Calculated properties

crystal; symmetry; method; result
NiIr3Sb12; R-3; r2SCAN+rVV10; "distance between the nearest nickel and antimony atoms 2.58 Å; distance between the nearest iridium and antimony atoms 2.62 Å"
Ta6MnRu; I4/mmm; r²SCAN; "distance between the nearest tantalum and manganese atoms 2.72 Å; distance between the nearest tantalum and ruthenium atoms 2.72 Å; nearest-neighbour Ta–Ta distance 2.83 Å"
Cs4Ce3YSe8; R-3m; r2SCAN+rVV10; "distance between the nearest yttrium and selenium atoms 2.92 Å; distance between the nearest cerium and selenium atoms 2.98 Å; distance between the nearest cesium and selenium atoms 3.58 Å"
Li2PaTiSe4; P2/m; r²SCAN; "distance between the nearest lithium and selenium atoms 2.72 Å; distance between the nearest titanium and selenium atoms 2.72 Å; distance between the nearest protactinium and selenium atoms 2.82 Å"
VPd12Al3; P4/mmm; r²SCAN; "distance between the nearest palladium and aluminum atoms 2.69 Å; nearest-neighbour Pd–Pd distance 2.72 Å; distance between the nearest vanadium and palladium atoms 2.72 Å"
SrAu10Zn2; Fmmm; r²SCAN; "distance between the nearest gold and zinc atoms 2.67 Å; nearest-neighbour Au–Au distance 2.74 Å; distance between the nearest strontium and gold atoms 3.22 Å"
Ac4N2Te2S; C2/m; r2SCAN+rVV10; "distance between the nearest actinium and nitrogen atoms 2.32 Å; distance between the nearest actinium and sulfur atoms 3.03 Å; distance between the nearest actinium and tellurium atoms 3.49 Å"
TlRuV2O8; C2/m; r²SCAN; "distance between the nearest vanadium and oxygen atoms 1.61 Å; distance between the nearest ruthenium and oxygen atoms 1.92 Å; distance between the nearest thallium and oxygen atoms 2.89 Å"
NbMnGa2; P4/mmm; r²SCAN; "distance between the nearest manganese and gallium atoms 2.78 Å; distance between the nearest niobium and gallium atoms 2.78 Å"
CoNi; P4/nmm; r²SCAN; "nearest-neighbour Co–Co distance 2.46 Å; distance between the nearest cobalt and nickel atoms 2.46 Å"
Sr2EuS3; P-3m1; r2SCAN+rVV10; "distance between the nearest europium and sulfur atoms 2.95 Å; distance between the nearest strontium and sulfur atoms 2.99 Å"
LaMg2Ni3; P6/mmm; r²SCAN; "distance between the nearest lanthanum and nickel atoms 2.65 Å; distance between the nearest magnesium and nickel atoms 2.68 Å"
HfNTe; Pmmn; r2SCAN+rVV10; "distance between the nearest hafnium and nitrogen atoms 2.09 Å; distance between the nearest hafnium and tellurium atoms 3.01 Å"
LiAu3ZrTe4; P-43m; r2SCAN+rVV10; "distance between the nearest lithium and tellurium atoms 2.72 Å; distance between the nearest gold and tellurium atoms 2.76 Å; distance between the nearest zirconium and tellurium atoms 2.78 Å"
NpCd11; Pm-3m; r²SCAN; "nearest-neighbour Cd–Cd distance 2.88 Å; distance between the nearest neptunium and cadmium atoms 3.50 Å"
BaMn2Bi2; I4/mmm; r2SCAN+rVV10; "distance between the nearest manganese and bismuth atoms 2.83 Å; distance between the nearest barium and bismuth atoms 3.71 Å"
Hf2NbC3; Pnma; r²SCAN; "distance between the nearest niobium and carbon atoms 2.27 Å; distance between the nearest hafnium and carbon atoms 2.28 Å"
C6H3N5; P21/c; r2SCAN+rVV10; "distance between the nearest carbon and hydrogen atoms 1.08 Å; distance between the nearest carbon and nitrogen atoms 1.16 Å; nearest-neighbour N–N distance 1.30 Å; nearest-neighbour C–C distance 1.37 Å"
La8Co3Ir; Cm; r²SCAN; "distance between the nearest lanthanum and cobalt atoms 2.38 Å; distance between the nearest lanthanum and iridium atoms 2.76 Å"
HfZr2Rh; Cmcm; r²SCAN; "distance between the nearest hafnium and rhodium atoms 2.69 Å; distance between the nearest zirconium and rhodium atoms 2.69 Å"
C22H18N4O2; P-1; r2SCAN+rVV10; "distance between the nearest hydrogen and oxygen atoms 1.00 Å; distance between the nearest carbon and hydrogen atoms 1.08 Å; distance between the nearest carbon and nitrogen atoms 1.31 Å; distance between the nearest carbon and oxygen atoms 1.36 Å"
KNaCdO2; C2/c; r²SCAN; "distance between the nearest cadmium and oxygen atoms 2.20 Å; distance between the nearest sodium and oxygen atoms 2.26 Å; distance between the nearest potassium and oxygen atoms 2.76 Å"
RaGd2F8; C2/m; r²SCAN; "distance between the nearest gadolinium and fluorine atoms 2.29 Å; distance between the nearest radium and fluorine atoms 2.80 Å"
Cs2Ra2O3; P21/c; r2SCAN+rVV10; "distance between the nearest radium and oxygen atoms 2.54 Å; distance between the nearest cesium and oxygen atoms 2.92 Å"